DFT results

Task: estimate the PBE+D3(BJ) result for PbSiP2 (P3m1) (+1.6% biaxial strain in the (0001) plane).
Answer: volume 26.1 Å³ per atom